Calculated properties

- ScTiB$_{4}$ (space group P6/mmm): r2SCAN energy of formation -1.01 eV/atom
- γ′-trinickel aluminide: r2SCAN energy of formation -0.42 eV/atom; vs lab value: formation enthalpy -36.6 kcal/mol (L1_2)
- BaAl$_{2}$O$_{4}$ (barium aluminum oxide) (space group Pnma): r2SCAN energy of formation -3.01 eV/atom; vs lab value: BaAl2O4 (P63): formation enthalpy -2327.6 kJ/mol (298 K)
- RbMgAuS2 (space group Cmme): r2SCAN energy of formation -1.19 eV/atom
- Zr5Si4 (space group P21/c), no spin: r2SCAN energy of formation -0.95 eV/atom; vs lab value: Zr5Si4 (P41212): formation enthalpy -0.941 eV/atom (298 K)
- Mn$_{2}$Fe$_{3}$Al$_{4}$ (space group C2/m): r2SCAN energy of formation -0.17 eV/atom
- Mn$_{2}$Sn$_{3}$O$_{8}$ (space group C2/m): r2SCAN+U energy of formation -1.92 eV/atom
- DyCd2 (space group P6/mmm): r2SCAN energy of formation -0.38 eV/atom
- In3AlO6 (space group Ia-3): r2SCAN energy of formation -2.15 eV/atom
- Sr$_{4}$AlSn$_{5}$O$_{16}$ (space group Cm): r2SCAN energy of formation -2.27 eV/atom
- BaTb2O4 (space group Pnma): r2SCAN energy of formation -3.58 eV/atom
- Sr$_{4}$RhSn$_{11}$O$_{16}$ (space group P1): r2SCAN energy of formation -1.73 eV/atom
- rocksalt scandium monoarsenide (space group Fm-3m): r2SCAN+rVV10 energy of formation -1.61 eV/atom; vs lab value: formation enthalpy -272.7 kJ/mol (NaCl type, 298 K)
- Fe64GeSi63 (space group Pm-3m), no spin: r2SCAN energy of formation -0.26 eV/atom
- AgSnTe$_{2}$ (space group R-3m): r2SCAN+rVV10 energy of formation -0.21 eV/atom
- InSe3 (space group P1): r2SCAN energy of formation -0.38 eV/atom
- La$_{2}$MgTiO$_{6}$ (lanthanum magnesium titanate) (space group P2$_{1}$/c): r2SCAN+rVV10 energy of formation -3.63 eV/atom
- CaNiSi (space group P4/nmm): r2SCAN energy of formation -0.58 eV/atom
- Ag$_{2}$HgSiS$_{4}$ (space group I-42m): r2SCAN energy of formation -0.41 eV/atom
- rhombohedral diantimony triselenide: optB86b-vdW energy of formation -0.26 eV/atom; vs lab value: Sb2Se3 (Pnma): formation enthalpy -128.7 kJ/mol, or -0.26678 eV/atom (298.15 K)
- Sc$_{3}$AlO$_{6}$ (space group R-3): r2SCAN energy of formation -3.72 eV/atom
- Ni$_{32}$B$_{24}$C (space group C2), non-spin-polarized: r2SCAN energy of formation -0.23 eV/atom
- NaAuGa$_{3}$ (space group I4mm): r2SCAN+rVV10 energy of formation -0.23 eV/atom
- Zn$_{4}$B$_{6}$O$_{13}$ (space group I-43m): HSE06 energy of formation -2.24 eV/atom
- molybdite (molybdic anhydride): r2SCAN+D4 energy of formation -2.07 eV/atom; vs lab value: formation enthalpy -745.17 kJ/mol (orthorhombic, 298.15 K, combustion calorimetry)
- Ca$_{7}$Ga$_{3}$N$_{2}$ (space group Cmmm): PBEsol energy of formation -0.65 eV/atom
- BiSbO$_{4}$ (bismuth antimonate) (space group P2$_{1}$/c): r2SCAN energy of formation -1.48 eV/atom
- Mg3InN (space group Pm-3m): r2SCAN energy of formation -0.44 eV/atom
- Sc$_{2}$TlP (space group P6$_{3}$/mmc): r2SCAN+rVV10 energy of formation -1.04 eV/atom
- Sr$_{2}$ZnMoO$_{6}$ (space group P2$_{1}$/c): r2SCAN energy of formation -2.59 eV/atom
- YbHf2Zr2N4 (space group C2/m): r2SCAN energy of formation -1.73 eV/atom
- Ag$_{8}$Zn$_{16}$Po(BO$_{4}$)$_{7}$(BO$_{3}$) (space group Cm), non-spin-polarized: r2SCANh energy of formation -1.56 eV/atom